Calculated properties

a (111) superlattice of rock-salt MgO and CaO (3 and 1 cation planes in turn, stress-free) was studied in DFT (LDA) (remark: not checked against measurements), where its E − E(0.75 rock-salt MgO + 0.25 rock-salt CaO) equals 127.2 meV per formula unit.